Simulation summary

CTe2 in No. 136, at 0.5 GPa by HSE06+D3 → unit-cell edge length a 6.851 Å, lattice constant c 4.632 Å, crystal density 4.082 g/cm^3, ⟨dNN⟩ 1.895 Å, min. Te–1NN distance 1.895 Å, first-shell Te bond distance (max.) 1.895 Å
RbCd2Zn2As3 in No. 115 by PBE0 → theoretical smallest valence-to-conduction band gap at the same k-point 1.561 eV
W2CrSe4Te2 in No. 156, -0.75% biaxial strain in the (0001) plane by r2SCAN+rVV10 → lattice strain Δd/d0 of the (0001) planes 0.328 %
La3Ag2NiGa2Sn in No. 38 by DFT-HSE06 → average DOS within approximately ±0.4 eV of the Fermi level 0.508 states/eV per atom
CoNi3SiGe in No. 156, at 3 GPa by DFT (LDA) → average DOS within approximately ±0.2 eV of the Fermi level 0.543 states/eV per atom
Cr2Ru in No. 164 by DFT-r2SCAN (remark: doubtful) → K0 161 GPa
Pd3Cu3Sn2 in Pmmm by DFT-HSE06 → volume per atom 15.2 Å^3/atom
Cr5Ni in No. 65 by MEAM (force field) (remark: without LO-TO splitting) → highest phonon wavenumber at q = 0 (without LO–TO splitting) 281 cm^-1
B5N4P in No. 119 by DFT-r2SCAN → volume per atom 6.9 Å^3/atom
Cs2CrOBr5 in No. 107 by r2SCAN+rVV10 (remark: doubtful: it includes the strain energy of another functional's geometry) → formation energy -1.61 eV/atom
K2CuCl3 in No. 139 by DFT-HSE06 → me* 0.44 m_e
Pt3Ni4 in No. 146 by DFT-HSE06 → minimum optical phonon frequency ω_min at the Γ point (imaginary modes negative) -266.9 cm^-1